compound & case & method & remark & thermochemical threshold Eth(0 K) [eV] \\
\hline
ion-pair production in the gas phase (e + SiHFClBr → SiFClBr⁺ + H⁻ + e) & - & PBE0-D3(BJ)//ωB97X-D3(BJ) & not checked against measurements & 11.28 \\
the gas-phase dissociative ionization e⁻ + Sc(SiMe3)Cl2 → ScCl2 + SiMe3⁺ + 2 e⁻ & - & B2GP-PLYP-D3(BJ)//ωB97X-D3(BJ) & not checked against measurements & 8.60 \\
the gas-phase dissociative ionization e⁻ + TiCl(NH2)3 → Ti(NH2)3⁺ + Cl + 2 e⁻ & - & B2GP-PLYP-D3(BJ)//ωB97X-D3(BJ) & not checked against measurements & 10.89 \\
gas-phase dissociative electron attachment e⁻ + Nb(NtBu)(OH) → Nb(NtBu)⁻ + OH & - & B2GP-PLYP-D3(BJ)//ωB97X-D3(BJ) & not checked against measurements; a ground state's spin is unsure; spin-contaminated & 4.13 \\
reaction CCl2BrI(g) + e⁻ → CCl2I⁺(g) + Br(g) + 2e⁻ & - & B2GP-PLYP-D3(BJ)//ωB97X-D3(BJ) & this method's mean absolute error is over its lab check's limit & 9.94 \\
ion-pair production in the gas phase (e + HfOBr2 → HfOBr⁺ + Br⁻ + e) & - & PBE0-D3(BJ)//ωB97X-D3(BJ) & not checked against measurements & 8.63 \\
gas-phase dissociative electron attachment e⁻ + RuMeF → RuMe⁻ + F & - & ωB97M-V//ωB97X-D3(BJ) & not checked against measurements; spin-contaminated & 3.85 \\
the gas-phase dissociative ionization e⁻ + HSO2 → SO2 + H⁺ + 2 e⁻ & - & ωB97M-V//ωB97X-D3(BJ) & not checked against measurements & 14.17 \\
process YCl2Br(g) + e⁻ → YCl2(g) + Br⁺(g) + 2e⁻ & - & PBE0-D3(BJ)//ωB97X-D3(BJ) & not checked against measurements & 16.35 \\
reaction PO2F(g) + e⁻ → POF⁺(g) + O(g) + 2e⁻ & - & r2SCAN-D4//ωB97X-D3(BJ) & not checked against measurements & 16.52 \\
gas-phase electron-impact dissociative ionization e + CH2=CHCN → H⁺ + CHCHCN + 2e & parent molecule: acrylonitrile & CCSD(T)//ωB97X-D3(BJ) & - & 18.43 \\
the gas-phase ion-pair formation e⁻ + IrCp(CO)(N2) → Ir(CO)(N2)⁺ + Cp⁻ + e⁻ & - & PBE0-D3(BJ)//ωB97X-D3(BJ) & not checked against measurements & 10.08 \\